DFT results

When FeSn3 [Cmce] is calculated with r²SCAN, the electrons per atom (filled shells, Fe 3d) is 6.8, the band centre from the Fermi level (filled shells, Fe 3d) is -2.53 eV, the electrons per atom (filled shells, Sn 5s) is 1.5, the band centre from the Fermi level (filled shells, Sn 5s) is -7.28 eV, the electrons per atom (filled shells, Sn 5p) is 2.6 and the band centre from the Fermi level (filled shells, Sn 5p) is -3.42 eV.
We ran HSE06 on Si(NH2)2F2 [C2/m] and found that its computed band gap is 7.5 eV.
When Hf4CoNi [I422] is calculated with r²SCAN, the states at Fermi level with spin-orbit coupling is 0.66 per eV per atom and the cohesive energy with spin-orbit coupling is 5.81 eV/atom.
When Sc5Mg4Ag [P4/mmm] is calculated with r²SCAN, the magnetisation is 0.013 T and the spin polarisation at Fermi level is -2 %.
When Ta4W3 [R-3m] is calculated with r²SCAN, the volume is 17 Å³/atom.
We ran r²SCAN on PuGa4 [Imma] and found that its formation energy is -0.4 eV/atom.
We ran r²SCAN on LaAgIn3 [I4mm] and found that its mean Bader basin volume (La) is 26.1 Å³, its mean Bader basin volume (Ag) is 24.3 Å³ and its mean Bader basin volume (In) is 25.9 Å³.
When AuOsBr6 [C2/m] is calculated with r2SCAN+rVV10, the sizes of spin moments (with spin-orbit coupling, Au) is 0.33 μB and the sizes of spin moments (with spin-orbit coupling, Os) is 1.07 μB.
When SiH2Cl6 [C2/c] is calculated with r2SCAN+rVV10, the distance to the next valence band is 0.00 eV.
When PuSeF [P21/m] is calculated with r²SCAN, the energy above hull is 41 meV/atom, the cohesive energy is 5.12 eV/atom, the density is 7.75 g/cm³ and the formation energy with spin-orbit coupling is -2.872 eV/atom.
When Cs2AgCuBr4Cl2 [I4/mmm] is calculated with r2SCAN+rVV10, the nearest neighbours (Cu–Br) is 2.38 Å, the nearest neighbours (Ag–Cl) is 2.42 Å and the nearest neighbours (Cs–Cl) is 3.69 Å.
We ran r²SCAN on Mg2AgIn [P4/mmm] and found that its resistivity times mean free path along worst axis is 11.0 ×10⁻¹⁶ Ω m².
We ran r²SCAN on W4Cr3 [P6/mmm] (remark: metallic, and in good metals electrons carry most of the heat) and found that its bulk over shear modulus is 2.79, its longitudinal sound speed is 5.48 km/s, its transverse sound speed is 2.70 km/s, its mean sound speed is 3.03 km/s, its Debye temperature is 373 K and its minimum lattice thermal conductivity is 1.0 W/(m K).
We ran r2SCAN+rVV10 on KNa2Ag2Br5 [C2/m] and found that its hole mass (at 11° from the normal to the ab plane) is 1.2 m_e, its hole mass (along b) is 1.6 m_e and its hole mass (at 11° from a) is 5.9 m_e.
We ran r2SCAN+U on SrFe2(SeO3)4 [P2/m] and found that its gap slope with pressure is -0.9 meV/GPa, its computed gap slope with log volume is 0.05 eV, its computed least direct gap slope with log volume is -0.09 eV, its log moment slope with log volume is 0.00 and its hydrostatic bulk modulus is 50.5 GPa.
We ran r2SCAN+rVV10 on Rb3NaU3S8 [R-3m] and found that its volume is 29 Å³/atom.